{"compound": "otherwise H-covered 4H-SiC(000-1) with bilayer steps", "system": "reaction C2H2(g) → C2H2* (addition to dangling bonds; one C atom bonds to each site) at an atom of a step's edge and a top atom bonded to it (bare Si and bare C), 2.62 nm² cell", "method": "r²SCAN+rVV10", "C-Si distance at the transition state (a bond that the reaction forms) [Å]": 2.24, "C-C distance at the transition state (a bond that the reaction forms) [Å]": 2.72, "lower bound on the transition state's imaginary frequency [cm-1]": 209}
{"compound": "otherwise bare Si(001)-(2×1)", "system": "reaction Ga(CH3)2* → GaCH3* + CH3* (decomposition of an adsorbed fragment; the group's CH3 moves to a surface Si atom that is three or more bonds from its site, and its Ga atom bonds to a surface Si atom that is two bonds from its site) at the two atoms of one dimer (Si-Ga(CH3)2 and Si-CH3), A = 2.36 nm² per surface cell", "method": "r²SCAN+rVV10", "C-Si distance at the transition state (a bond that the reaction forms) [Å]": 2.39, "Ga-Si distance at the transition state (a bond that the reaction forms) [Å]": 4.00, "Ga-C distance at the transition state (a bond that the reaction breaks) [Å]": 2.13, "lower bound on the transition state's imaginary frequency [cm-1]": 210}